Simulation summary

GFN1-xTB (tight binding) run on InGa2Al3AsP5 (Cm) finished: maximum zone-centre vibrational frequency of the computational cell = 384.6 cm-1, alloy formation enthalpy from the Cm parent compounds InGa₂Al₃As₆ and InGa₂Al₃P₆ = -14.66 meV per atom